Calculated properties

According to r2SCAN meta-GGA, YHf$_3$ (Pm$\bar{3}$m, #221) has a mass density of 10.66 g/cm3, a decomposition energy (negative if stable) of 238 meV/atom, a cohesion energy of 5.56 eV per atom and an electronic DOS g(E$_F$) of 1.46 per eV per atom.
At the r2SCAN meta-GGA level, K2ZnGeS4 (I-4) shows a mass density of 2.84 g/cm3, a decomposition energy (negative if stable) of 24 meV/atom and a cohesion energy of 3.40 eV per atom.
At the r2SCAN meta-GGA level, YHf2N3 (P-3m1) shows a mass density of 10.84 g/cm3, a decomposition energy (negative if stable) of 51 meV/atom, a cohesion energy of 7.11 eV per atom and an electronic DOS g(E$_F$) of 0.21 per eV per atom.
According to r2SCAN meta-GGA, CuCd$_2$GaS$_4$ (I$\bar{4}$2m, #121) has a mass density of 4.64 g/cm3, a decomposition energy (negative if stable) of 26 meV/atom and a cohesion energy of 3.31 eV per atom.
According to r2SCAN meta-GGA, TaFePd6 (P4/mmm) has a mass density of 12.24 g/cm3, a decomposition energy (negative if stable) of 28 meV/atom, a cohesion energy of 4.97 eV per atom and an electronic DOS g(E$_F$) of 0.34 per eV per atom.
According to DFT-LDA, InHf$_3$N$_2$ (P6$_3$/mmc, #194) has a mass density of 13.10 g/cm3, a decomposition energy (negative if stable) of 29 meV/atom and an electronic DOS g(E$_F$) of 0.46 per eV per atom.
According to r2SCAN meta-GGA, Ba$_3$ZrTi$_2$O$_9$ (P$\bar{3}$m1, #164) has a mass density of 6.14 g/cm3, a decomposition energy (negative if stable) of 6 meV/atom and a cohesion energy of 6.58 eV per atom.
At the r2SCAN meta-GGA level, AgAu$_5$ (Cm, #8) shows a mass density of 17.24 g/cm3, a decomposition energy (negative if stable) of 15 meV/atom, a cohesion energy of 3.33 eV per atom and an electronic DOS g(E$_F$) of 0.28 per eV per atom.